## half-Heusler ZrRuTe, T = 600 K
r²SCAN results
phonon frequency at 50% of cumulative κ_lat (grain size 100 nm): 102 cm-1
phonon frequency at 90% of cumulative κ_lat (grain size 100 nm): 169 cm-1

## NiCoP4O12 [C2/c, No. 15], T = 300 K
r2SCAN+U results
phonon frequency at 50% of cumulative κ_lat (grain size 100 nm): 70 cm-1
phonon frequency at 90% of cumulative κ_lat (grain size 100 nm): 236 cm-1

## SrGe2P2 [P4_2mc, No. 105], T = 300 K
r²SCAN results
phonon frequency at 50% of cumulative κ_lat (grain size 100 nm): 43 cm-1
phonon frequency at 90% of cumulative κ_lat (grain size 100 nm): 141 cm-1

## BaLaAgTe2S [Cmcm, No. 63], T = 600 K
r2SCAN+rVV10 results
phonon frequency at 50% of cumulative κ_lat (grain size 100 nm): 39 cm-1
phonon frequency at 90% of cumulative κ_lat (grain size 100 nm): 96 cm-1

## PdSnF6 [R-3], at 300 K
r²SCAN results
phonon frequency at 50% of cumulative κ_lat (grain size 100 nm): 56 cm-1
phonon frequency at 90% of cumulative κ_lat (grain size 100 nm): 120 cm-1

## Co(SO4)2 [C2/m, No. 12], T = 300 K
r2SCAN+U+rVV10 results
phonon frequency at 50% of cumulative κ_lat (grain size 100 nm): 98 cm-1
phonon frequency at 90% of cumulative κ_lat (grain size 100 nm): 347 cm-1

## CaSeO4 [Cmce, No. 64], T = 300 K
r²SCAN results
phonon frequency at 50% of cumulative κ_lat (grain size 100 nm): 71 cm-1
phonon frequency at 90% of cumulative κ_lat (grain size 100 nm): 197 cm-1

## NiRhAsO6 [P-31c, No. 163], T = 600 K
r2SCAN+U results
phonon frequency at 50% of cumulative κ_lat (grain size 100 nm): 107 cm-1
phonon frequency at 90% of cumulative κ_lat (grain size 100 nm): 231 cm-1

## AlAsO4 [Cmmm, No. 65], T = 600 K
r²SCAN results
phonon frequency at 50% of cumulative κ_lat (grain size 100 nm): 206 cm-1
phonon frequency at 90% of cumulative κ_lat (grain size 100 nm): 482 cm-1

## Na3Ca2TaO6 [Fddd], at 600 K
r²SCAN results
phonon frequency at 50% of cumulative κ_lat (grain size 100 nm): 73 cm-1
phonon frequency at 90% of cumulative κ_lat (grain size 100 nm): 254 cm-1

## fibrous red P, T = 600 K
r2SCAN+rVV10 results
phonon frequency at 50% of cumulative κ_lat (grain size 100 nm): 83 cm-1
phonon frequency at 90% of cumulative κ_lat (grain size 100 nm): 210 cm-1

## Li4Ca(BO3)2 [Pnnm], at 300 K
r²SCAN results
phonon frequency at 50% of cumulative κ_lat (grain size 100 nm): 90 cm-1
phonon frequency at 90% of cumulative κ_lat (grain size 100 nm): 238 cm-1

## Ba2CuAsO [P2_1/m, No. 11], T = 300 K
r2SCAN+rVV10 results
phonon frequency at 50% of cumulative κ_lat (grain size 100 nm): 50 cm-1
phonon frequency at 90% of cumulative κ_lat (grain size 100 nm): 103 cm-1

## Mg5Ni3O8 [R-3m, No. 166], T = 600 K
r2SCAN+U results
phonon frequency at 50% of cumulative κ_lat (grain size 100 nm): 145 cm-1
phonon frequency at 90% of cumulative κ_lat (grain size 100 nm): 393 cm-1

## SrLaAsTe [R3m, No. 160], T = 600 K
r2SCAN+rVV10 results
phonon frequency at 50% of cumulative κ_lat (grain size 100 nm): 63 cm-1
phonon frequency at 90% of cumulative κ_lat (grain size 100 nm): 103 cm-1

## Sr3Mn2FeO9 [P-3m1], at 600 K
r2SCAN+U results
phonon frequency at 50% of cumulative κ_lat (grain size 100 nm): 100 cm-1
phonon frequency at 90% of cumulative κ_lat (grain size 100 nm): 347 cm-1

## monoclinic NiP2, T = 300 K
r²SCAN results
phonon frequency at 50% of cumulative κ_lat (grain size 100 nm): 143 cm-1
phonon frequency at 90% of cumulative κ_lat (grain size 100 nm): 237 cm-1

## Sr2CaAs2 [Ibam, No. 72], T = 300 K
r2SCAN+rVV10 results
phonon frequency at 50% of cumulative κ_lat (grain size 100 nm): 80 cm-1
phonon frequency at 90% of cumulative κ_lat (grain size 100 nm): 212 cm-1

## MnCrSb2O8 [Cmmm, No. 65], T = 600 K
r2SCAN+U results
phonon frequency at 50% of cumulative κ_lat (grain size 100 nm): 134 cm-1
phonon frequency at 90% of cumulative κ_lat (grain size 100 nm): 319 cm-1

## ZnGeF6 [P-31c, No. 163], T = 300 K
r²SCAN results
phonon frequency at 50% of cumulative κ_lat (grain size 100 nm): 72 cm-1
phonon frequency at 90% of cumulative κ_lat (grain size 100 nm): 206 cm-1

## Sr2CaF6 [Immm], at 300 K
r²SCAN results
phonon frequency at 50% of cumulative κ_lat (grain size 100 nm): 89 cm-1
phonon frequency at 90% of cumulative κ_lat (grain size 100 nm): 245 cm-1

## Mn5CrO8 [C2/m, No. 12], T = 300 K
r2SCAN+U results
phonon frequency at 50% of cumulative κ_lat (grain size 100 nm): 93 cm-1
phonon frequency at 90% of cumulative κ_lat (grain size 100 nm): 264 cm-1

## GaSi23 [Pm-3n, No. 223], T = 300 K
r²SCAN results
phonon frequency at 50% of cumulative κ_lat (grain size 100 nm): 117 cm-1
phonon frequency at 90% of cumulative κ_lat (grain size 100 nm): 245 cm-1

## Ba2Zr3S8 [C2/m, No. 12], T = 300 K
r2SCAN+rVV10 results
phonon frequency at 50% of cumulative κ_lat (grain size 100 nm): 42 cm-1
phonon frequency at 90% of cumulative κ_lat (grain size 100 nm): 142 cm-1